First-principles data

| Compound | Case | Theory | Remark | Result |
|---|---|---|---|---|
| a-Si$_{2}$N$_{2}$O (1.7 NH$_{2}$ nm⁻², 3.4 OH nm⁻², 3.4 NH nm⁻²) | etch step (*NH)2(*O)SiF + HF(g) + NH3(g) → (*NH)(*O)SiF2 + *NH2 + NH3(g) (HF breaking the Si-N back bond, with NH3 as the proton's relay), site: Si, initial bonds (Å): F 1.59, O 1.64, N 1.69, N 1.71, bond broken: 1.71 Å, cell area: 1.18 nm² | r2SCAN+rVV10 | its edge-sharing tetrahedra may be unusually reactive; one patch of a glass that a learned potential made; one site of one small amorphous model; the surface is metastable, as it has a lower form | highest occupied energy level of the slab relative to vacuum after the reaction step and removal of any gaseous product -5.51 eV; vacuum-aligned lowest unoccupied level of the product slab, free of gaseous products -1.11 eV; change in supercell dipole along the outward surface normal, from the pre-reaction surface to the post-reaction surface free of gaseous products 0.01 e Å |
| SiO$_{2}$(101) surface (α-cristobalite) bearing 4.9 OH/nm² as single silanols | reaction O-MoOCl3* + H → O-MoOCl2* + HCl (ligand's removal by a hydrogen atom; following O-H* + MoOCl4 → O-MoOCl3* + HCl; the grafted Mo is bonded to one O of the surface), A = 1.63 nm² per surface cell | rev-vdW-DF2//r2SCAN+rVV10 | not checked against measurements | reaction energy from separated reactants to separated products -2.05 eV |